Simulation summary

crystal & space group & system & method & result \\
\hline
chalcopyrite CdSiAs$_{2}$ & - & (1 0 3) slab & r²SCAN & surface energy 0.76 J/m2 \\
triclinic Al$_{3}$MnGe & P$\bar{1}$ & spin polarization neglected & r²SCAN & formation energy 0.05 eV/atom \\